Computed values

PBEsol run on LiFeO2 [P2/c] finished: magnetic moment per atom = 0.00 μB/atom
v2-sregTM run on AuCa2Co3 [R-3m] finished: magnetic moment per atom = 0.62 μB/atom